First-principles data

HSE06 predicts that IrSbTe (P213) has a mean atomic volume of 21.9 Å^3/atom.
EAM (force field) predicts that CoPt<sub>3</sub>Al<sub>12</sub> (P4/mmm, #123) has a min. optical phonon freq. at Γ (imag. as negative) of 53.99 1/cm.
PET-OMat-S (machine-learned potential) predicts that MoTlOF<sub>2</sub> (Imma, #74) (C2/m ordered phase) (remark: doubtful: it relaxed to a cell whose proportions differ from the given one's by over 8%) has a Hill shear modulus of 38.42 GPa, a modulus of elasticity (Hill average) of 100.6 GPa, a max. Γ phonon freq. (computed cell) of 734.1 1/cm, a ΔE relative to the P4/mmm configuration of -37.09 meV per atom, a ν<sub>VRH</sub> of 0.309 and a longitudinal sound velocity v<sub>l</sub> (polycrystalline) of 4.343 km s⁻¹.
BEEF-vdW gives Ti<sub>5</sub>RuFe<sub>4</sub> (P4/mmm, #123) (+2.4% uniaxial strain parallel to [110]) a density of states N(E) averaged over approximately E<sub>F</sub> ± 0.2 eV of 0.344 states/eV per atom, an energy relative to the unstrained structure of 5.121 meV per atom and a tension-positive uniaxial stress of 5.457 GPa.
LDA predicts that Co3Mo2Al (P4/mmm) (remark: doubtful: it includes the strain energy of another functional's geometry) has a formation energy from the elements of -0.26 eV atom⁻¹.
LDA (VWN) predicts that MnNiGe (P63/mmc) (spins up-down-up-down) has a largest on-site spin moment of 2.547 μB and an E − E(FM start) of 108.0 meV per Mn atom.
GGA-PBEsol predicts that SrAl<sub>6</sub> (P4/mmm, #123) (remark: doubtful: the cell is unstable against strain in DFT) has a c<sub>11</sub> of 101.8 GPa, a c<sub>12</sub> of 18.22 GPa, a c<sub>13</sub> of 32.21 GPa, a c<sub>33</sub> of 170.5 GPa and a c<sub>44</sub> of -93.62 GPa.
PET-OMAD-S (machine-learned potential) gives Ag<sub>6</sub>AsPS<sub>8</sub> (Pm, #6) a B<sub>0</sub> of 52 GPa.
r2SCAN+rVV10 predicts that B4N2PSb (Cm) (-2% biaxial strain in the (100) plane) has a largest B–ligand distance in the first coordination shell of 1.528 angstrom and an ε<sub>⊥</sub> (normal to the (100) plane) of 1.712 %.
r²SCAN gives PdSnBiSb (Pm, #6) (in the unit cell of NiSnBiSb) a density of states N(E) averaged over approximately E<sub>F</sub> ± 0.2 eV of 0.433 states/eV per atom.
r²SCAN gives La<sub>4</sub>Sn<sub>3</sub> (R-3, #148) a c<sub>33</sub> of 52.65 GPa, a c<sub>44</sub> of 30.69 GPa, a ν<sub>VRH</sub> of 0.179, a longitudinal sound velocity v<sub>l</sub> (polycrystalline) of 3.087 km s⁻¹, an isotropic aggregate V<sub>S</sub> of 1.929 km s⁻¹ and an elastic-constant Debye temperature T<sub>D</sub> of 195.0 K.
r²SCAN predicts that TaMnCu<sub>6</sub> (P4/mmm, #123) has a net magnetic moment μ of 0.53 μ_B/atom.